Calculated properties

(11-20)-oriented trigonal intermetallic SrCaNi₃ surface (P3m1, No. 156), slab thickness = 4.0 Å
functional: WC
electronic DOS in a window of about ±0.2 eV centered on the Fermi energy: 1.208 states/eV per atom

cubic tungsten ruthenium germanide (WRuGe₂) (Fm-3m, No. 225), (110) face, slab thickness = 8.6 Å
functional: HSE06
electronic DOS in a window of about ±0.2 eV centered on the Fermi energy: 0.571 states/eV per atom

rhombohedral Ti₂PS₂ (R-3m, No. 166), sheet, layer count 3
functional: r²SCAN+D3(BJ)
electronic DOS in a window of about ±0.2 eV centered on the Fermi energy: 0.466 states/eV per atom

(10-10)-oriented trigonal intermetallic Mg₃RhPt₂ surface (P-3m1, No. 164), slab thickness = 7.6 Å
functional: PBEsol
electronic DOS in a window of about ±0.2 eV centered on the Fermi energy: 0.467 states/eV per atom